Simulation summary

ScGeSe3 in Cmc21 (-0.5% biaxial strain in the (010) plane) was studied in rVV10, where its atomic volume equals 25 Å3/atom.
Within PET-OMAD-S (machine-learned potential), stannite-type Cu2HgSnTe4 is found to have an atomic volume of 30 Å3/atom.